First-principles data

Q: What does r2SCAN+rVV10 give for C$_{12}$H$_{8}$Cl$_{2}$N$_{2}$Pb (C2/c)?
A: The chlorine electric field gradient (V$_{zz}$) is -4.12 ×10²¹ V/m², the EFG asymmetry parameter η at the Cl site is 0.82, the Cl quadrupolar coupling magnitude is 8.14 MHz and the highest-frequency Cl NQR line is 4.50 MHz.

Task: estimate the r2SCAN result for Fe$_{4}$Pd$_{5}$Ag (P4/mmm).
Answer: silver electric field gradient (V$_{zz}$) -0.74 ×10²¹ V/m² and EFG asymmetry parameter η at the Ag site 0.00